crystal; space group; case; functional; remark; surface energy σ [J/m^2]
β-NaFeO2-type MgSiN₂; -; (010)-oriented surface, 16.2 Å thick; PBE; doubtful: it includes the strain energy of another functional's geometry; 2.04
PbS; P63mc; (10-10) surface, 3.6 Å film; PET-OMAD-S (machine-learned potential); doubtful; 0.39